{"compound": "alpha-Al2O3", "space_group": "R-3c", "system": "C on O's site next to Zr on Al's site, charge -1, atom: Zr with 1 C at 1.96 Å and 5 O at 2.00 to 2.23 Å, part of the defect", "method": "r2SCAN ΔSCF", "remark": "such values missed their lab check, which had only other elements", "Zr 3d BE shift referenced to the zirconium-on-aluminum defect with charge +1 [eV]": -3.33, "initial-state contribution to the Zr 3d core-level shift relative to substitutional Zr on the Al site in charge state +1 [eV]": -3.00, "final-state relaxation contribution to the Zr 3d BE shift (reference: Zr on the Al sublattice at charge +1) [eV]": -0.33}